Simulation summary

With PBEsol on rescaled r²SCAN geometries, we obtain for a freestanding (111) thin film (t = 1.24 nm) of cubic Cu (copper) (Fm-3m) (6 atomic layers, with 9 H atoms/nm² adsorbed in an ordered layer on the top face) a density of states at the Fermi energy per conductor atom of 0.327 states/(eV atom).